Q: What does ωB97X-D3(BJ) give for gaseous GeF4(NHMe2)⁺ (doublet, in loosely held pieces, cation of: (dimethylamine)tetrafluorogermanium)?
A: The shortest Ge–F distance is 1.685 Å and the germanium–nitrogen distance is 4.578 Å.